{"compound": "ordered CdSe0.5Te0.5", "space_group": "P3m1", "system": "substitutional Mg on the Cd site (next to 1 Se and 3 Te), substituted fraction x = 1/16", "method": "r2SCAN+D3(BJ)-ATM", "calculated widest gap near the Fermi level [eV]": 0.748, "calculated gap between filled and empty levels [eV]": 0.748}
{"compound": "V9W", "space_group": "P21/m", "method": "r²SCAN", "shortest distance between two atoms [Å]": 2.522}
{"compound": "Mg2WRh3", "space_group": "P4/mmm", "system": "neutral W antisite on the Mg site, simulation box of 24 atoms", "method": "optB86b-vdW", "density of states within about 0.4 eV of the Fermi level [states/eV per atom]": 0.534}
{"compound": "Zn3CdSi4As8", "space_group": "C2", "method": "GGA-PBEsol", "mean electron effective mass [m_e]": 0.08}
{"compound": "Y2Ir3Zn", "space_group": "R-3m", "system": "neutral Ir antisite on the Y site, simulation box of 24 atoms", "method": "HSE", "density of states within about 0.4 eV of the Fermi level [states/eV per atom]": 0.568}
{"compound": "rhombohedral BFO", "space_group": "R3c", "system": "substitutional Sr on the Bi site, substituted fraction x = 1/8", "method": "r2SCAN+rVV10", "remark": "doubtful: it includes the strain energy of another functional's geometry", "substitution energy [eV]": -3.54}
{"compound": "Pb3SnS3Se(11-20) surface", "space_group": "R3m", "system": "film thickness 4.2 Å", "method": "HISS+SOC", "ionization energy [eV]": 5.36}
{"compound": "Mg2AgGaSe2S2", "space_group": "Fmm2", "method": "GGA-PBEsol", "highest zone-centre vibration of the computed cell [cm⁻¹]": 350.2, "median energy of the optical transitions [eV]": 5.655, "energy of mixing from Mg2AgGaS4 and Mg2AgGaSe4 in the I-42m structure [meV/atom]": 5.126}